* MgGaAlSe$_{2}$STe (P1, triclinic): LDA (remark: doubtful: it includes the strain energy of another functional's geometry) mixing energy relative to MgGaAlSe$_{3}$Te and MgGaAlS$_{3}$Te in the P1 structure 1.424 meV/atom
* MgBePb2P2As2 (P1): PBEsol formation energy per atom 0.0 eV/atom